PdPtBiSn (No. 187), superlattice, 4/4 stacking by PBE -> theoretical density 11.79 g/cm3, average distance from each atom to its closest neighbor 2.791 Å, lattice constant a 4.266 Å, c 22.50 Å, average bond length from Pd to its 8 closest atoms 2.835 Å, average bond length from Pt to its 8 closest atoms 2.826 Å
MoSiC2 (No. 186) by PBEsol -> density of states within about 0.4 eV of the Fermi energy 0.448 states/eV per atom
NaAgCl2 (No. 129), superlattice, 4/4 stacking by PBEsol -> CBM effective mass 0.44 m0
PbI2, sheet, two layers, parallel, I over I by HSE03 -> EA 3.64 eV
MoSTe, two-dimensional crystal by r2SCAN (remark: doubtful) -> EA 3.29 eV
TaS2, sheet, two layers, parallel, S over a deeper S by LDA -> density of states within about 0.2 eV of the Fermi energy 0.538 states/eV per atom
Sc2AlGaN4 (No. 123), superlattice, 1/1 stacking by PBE -> E_f -1.13 eV/atom
VCr (No. 123), superlattice, 3/3 stacking by PBEsol -> theoretical density 7.154 g/cm3, average distance from each atom to its closest neighbor 2.482 Å, lattice constant a 2.870 Å, c 8.700 Å, average bond length from V to its 8 closest atoms 2.520 Å, average bond length from Cr to its 8 closest atoms 2.469 Å
ZrTi2VSi2Ge2 (No. 25), superlattice, 1/1 stacking by PET-OMAD-S (machine-learned potential) -> E_f -0.49 eV/atom
FeNiB2 (No. 38) by PBEsol -> density of states within about 0.4 eV of the Fermi energy 0.457 states/eV per atom, spin polarization near EF -4.85 %, highest spin moment of any atom 0.933 Bohr magnetons
HfSSe (No. 156) by PBE -> calculated band gap 0.54 eV
Co3Ni (No. 44) by PBEsol -> net spin moment 1.37 Bohr magnetons per atom
HfTiSi2C4 (No. 156), superlattice, 1/1 stacking by PBEsol -> directionally averaged hole effective mass (harmonic mean) 1.973 m0
MoSSe, two-dimensional crystal, bilayer, 0° twist, S atop Se by PBE+D3(BJ) -> calculated min. direct gap 1.026 eV
L12 NbCo3 (No. 221) by r2SCAN -> calculated band gap 0.00 eV
HfSnS2Se2 (No. 156) by rev-vdW-DF2 -> CBM effective mass 0.47 m0
SbAlNAs (No. 156) by MACE-MPA-0 (machine-learned potential) -> elastic modulus C44 16.61 GPa, frequency of the highest optical mode at Γ in the computed cell 527.4 cm⁻¹
hafnium(IV) silicate (No. 14) by PW91 (remark: doubtful: it includes the strain energy of another functional's geometry) -> E_f -3.04 eV/atom; vs expt.: HfSiO4 (hafnon (zircon structure), I41/amd): formation enthalpy -2050.6 kJ/mol (298 K, drop solution calorimetry)
NbPbS2 (No. 194) by PET-OMAD-S (machine-learned potential) -> average volume per atom 21.3 A^3/atom
GaAlSiO (P3m1) by PW91 -> density of states within about 0.4 eV of the Fermi energy 0.362 states/eV per atom
Li2SrTaNbO7 (No. 123), superlattice, 2/2 stacking by AM05 -> average volume per atom 11.9 A^3/atom
Ta2SiS2, two-dimensional crystal, bilayer, 0° twist, S atop S by PBE+D3(BJ) -> lattice constant a 3.502 Å, average distance from each atom to its closest neighbor 2.503 Å, thickness excluding van der Waals radii 15.11 Å, interlayer separation d (center to center) 9.186 Å
NiWNb2Mo4 (No. 123), superlattice, 1/1 stacking by PBE -> average volume per atom 15.9 A^3/atom
NaAgSe (No. 129), superlattice, 1/1 stacking by PBEsol+D3(BJ) -> E_f -0.47 eV/atom